Computed values

Compound	Space group	System	Functional	Remark	Result
β-Si3N4 (0001) surface with NH2 and NH densities of 6.0 and 6.0 nm⁻², respectively	-	reaction N-SiH3* + H → N-SiH2* + H2 (hydrogen abstraction by a radical; following N-H* + SiH3(NiPr2) → N-SiH3* + HNiPr2; the grafted Si is bonded to one NH of the surface), 1.50 nm² simulation cell	HSE06-D3(BJ)//r²SCAN+rVV10	not checked against measurements; no saddle was found	effective energy barrier including the desorption step (largest climb from any state to any later state) 0.07 eV
aluminum nitride	-	Al_N, charge -1, spin 1/2, about Cs symmetry, nucleus: N with 4 Al at 1.86 to 1.91 Å, 3.15 Å from the atom with the most spin, mean of 2 alike	HSE06	-	principal component of A(¹⁴N) with the smallest absolute value 18.3 MHz; principal component of A(¹⁴N) with the second-largest magnitude 18.3 MHz; largest-magnitude principal value of the ¹⁴N hyperfine tensor 28.6 MHz; core contribution to A_iso(¹⁴N) -3.12 MHz
RhCl(PF3) adsorbed on the Rh(111) surface precovered with 6.0 × 10^14 O atoms/cm²	-	periodic surface cell of 1.01 square nanometres	rev-vdW-DF2	-	nearest-neighbour distance from adsorbate Rh to surface Rh 2.48 angstrom; closest Cl(ads)–Rh(surf) contact 2.40 angstrom; adsorbate Rh–Cl bond length 2.38 angstrom; adsorbate Rh–P bond length 2.15 angstrom; longest intra-adsorbate F-P bond length 1.57 angstrom
5-atom Cu cluster on Ru(0001), with a full layer of H in fcc hollows	-	lowest-energy structure found, unreacted with the surface	PBEsol	the same calculation in r2SCAN+rVV10 missed its lab check; rests on an intact structure that is metastable against reacting with the surface	ΔE for detaching one adatom to infinite separation on the surface 0.68 eV; energy to split into supported clusters of 3 and 2 atoms 0.65 eV
isolated neutral Se–Y atom pair	-	state: lowest found, energy reference: free atoms	scalar-relativistic Hartree-Fock	not checked against measurements	interaction energy at a separation of 2.2 Å -2.375 eV
the aqueous cleavage of the Ge-Ge bond of GeH2F-GeH3 (a cluster model of germanium) by water	-	3 further explicit waters, in pure water, an alternative to the lowest path found, associative path	PBE0-D3(BJ)/SMD//B3LYP-D4	this method missed its lab check; rough, as a constrained structure stands in for a saddle; ωB97M-V's barriers for Ge and SiGe are far above those from measured etch rates	Gibbs free energy barrier at 25 °C (largest rise from the reactants or any preceding minimum) 147.9 kJ mol⁻¹
clean monoclinic HfO2(-111)	-	ordered monolayer of the phosphonic acid C10H6F17O3P (R-PO(OH)2 → RPO3H* + H*, R = 1H,1H,2H,2H-perfluorodecyl, H* on a surface anion), 3-molecule cell, 3.44 molecules/nm²	optB88-vdW on rev-vdW-DF2 geometries	this kind of calculation missed its lab check; such changes were mostly too negative	ΔΦ (vacuum level shift, no band bending) 0.46 eV
the reactant complex of the gas-phase ligand exchange CuCl + BH3 → CuH + BH2Cl	-	singlet	ωB97X-D3(BJ)	-	B-Cl internuclear distance for the bond formed in going from reactants to products 4.14 angstrom; MBO of the B–Cl bond that forms in the reaction 0.05
the reaction Me-amd* → CH3CNCH3* + CH3N* on Al-terminated θ-CuAl2(001)	-	Me-amd: N,N'-dimethylacetamidinate	rev-vdW-DF2	-	transition-state C–N bond length for the bond being broken 2.03 angstrom; absolute value of the transition-state imaginary frequency, frozen slab 254 1/cm; transition-state net Bader charge of the adsorbate -2.37 e; ΔZPE‡ (forward) -0.11 eV
melt-quenched amorphous InGaZnO4 (quench rate 270 K/ps)	-	O atom (bonded to 3 In and 1 Zn; 2.96 Å from the defect) at an O vacancy holding one H (charge +1; as H on metal; the missing O was bonded to 1 In, 1 Ga and 1 Zn; nearest metals Ga at 1.8 Å, Zn at 1.9 Å, In at 2.2 Å, Zn at 3.2 Å and Ga at 3.2 Å)	HSE06 on r²SCAN geometries	such values missed their lab check; a learned potential made the glass	¹⁷O quadrupole coupling constant (C_Q) 1.88 MHz
bare Si(100) p(2x2) slab with tilted dimers	-	one impact of a neutral 5 eV F atom, incident along the normal, on a line that passes 1.79 Å from Si at the top and 0.84 Å from Si 1.4 Å below the top, slab at 0 K, at the moment of the greatest force on the projectile	r²SCAN+rVV10 on r²SCAN geometries	not checked against measurements; one trajectory, not a mean	relative potential energy (reference: substrate at rest, projectile far from the surface) -0.92 eV
otherwise H-passivated 4H-SiC(0001) surface with bilayer-high steps	-	reaction N2(g) → N2* (addition to dangling bonds; one N atom bonds to each site) at two neighbouring atoms of a step's edge (bare C and bare C), 2.62 nm² simulation cell	transition-state theory on HSE06-D3(BJ)//r²SCAN+rVV10	r2SCAN+rVV10 missed its lab check on barriers; a spin crossing wasn't calculated; its electronic state is in doubt	log10 of the gas-surface reaction rate in s⁻¹ per free site at a reactant gas pressure of 1 Torr and 1100 °C -0.1; log10 of the gas-surface reaction rate in s⁻¹ per free site at a reactant gas pressure of 1 Torr and 1350 °C 0.5; log10 of the gas-surface reaction rate in s⁻¹ per free site at a reactant gas pressure of 1 Torr and 1600 °C 1.0
CoSi2	Fm-3m	Al migration by the vacancy mechanism, on Si's site, paired with a vacancy of Si	r2SCAN	not checked against measurements; a structure wasn't relaxed in its final electronic state	impurity–vacancy binding energy (positive if attractive) 0.12 eV
clean TiN(100)	-	intact adsorbed MoO2Cl2, coverage 0.86 × 10¹⁴ cm⁻²	r²SCAN on r²SCAN+rVV10 geometries	-	work function with the adsorbate present 4.08 eV
amorphous SiO2 with 1.4 free OH per nm²	-	reaction Si* + Hacnac(g) → Si(acnac)* + H* (on O) (acnac = 4-iminopent-2-en-2-olate) at a top Si atom (originally bonded to 4 O), 1.45 nm² cell	ωB97M-V//r²SCAN+rVV10	not checked against measurements; a state may be metastable; one patch of a glass that a learned potential made; the site is in a strained three-membered ring; the surface is metastable, as it has a lower form	reaction energy of ligand uptake -2.03 eV
CH4 on the Ni/Si-terminated NiSi(010) surface (b < a < c setting)	-	-	r²SCAN+rVV10//rev-vdW-DF2	the same calculation in rev-vdW-DF2 missed its lab check on binding energies	Gibbs free energy change on adsorption (harmonic) at 200 °C and 10 Pa 0.65 eV; Gibbs free energy change on adsorption (harmonic) at 300 °C and 10 Pa 0.80 eV; Gibbs free energy change on adsorption (harmonic) at 400 °C and 10 Pa 0.95 eV